{"formula": "Hf5PtZn4", "sg": "P4/mmm", "case": "Al substituting for Zn (next to 8 Hf, 1 Pt and 5 Zn), 1 in 16", "xc": "HSE06", "remark": "doubtful: it includes the strain energy of another functional's geometry", "substitution energy [eV]": -0.14}
{"formula": "MoCr4Pt", "sg": "F-43m, #216", "case": "substitutional W on the Cr site, 1 in 16", "xc": "optB88-vdW", "substitution energy [eV]": 0.57}
{"formula": "ytterbium dibromide", "sg": "Pbcn, #60", "case": "substitutional Lu on the Yb site, 1 in 8", "xc": "PBEsol", "remark": "doubtful: a missing or small moment may come from starting with too little spin, or none", "substitution energy [eV]": 2.07}
{"formula": "TaSiTe", "sg": "P4/nmm, #129", "case": "substitutional I on the Te site, 1 in 8", "xc": "N12", "remark": "doubtful: it includes the strain energy of another functional's geometry", "substitution energy [eV]": 0.93}
{"formula": "Hf2Ti3N4", "sg": "P-3m1, #164", "case": "substitutional P on the N site (site 2 of 2), 1 in 16", "xc": "r2SCAN", "remark": "doubtful", "substitution energy [eV]": 3.55}
{"formula": "TiCu2Al", "sg": "Fm-3m, #225", "case": "substitutional Hg on the Al site, 1 in 8", "xc": "r2SCAN+rVV10", "remark": "doubtful: it includes the strain energy of another functional's geometry", "substitution energy [eV]": 1.03}
{"formula": "SrCa2Ga2", "sg": "P4/mbm", "case": "La substituting for Sr, 1 in 6", "xc": "PET-OMAD-S (machine-learned potential)", "substitution energy [eV]": -0.19}
{"formula": "In3Ga3S2Te4", "sg": "Cm, #8", "case": "substitutional Zn on the Ga site (site 2 of 3), 1 in 9", "xc": "OFR2", "remark": "doubtful: it includes the strain energy of another functional's geometry", "substitution energy [eV]": 0.72}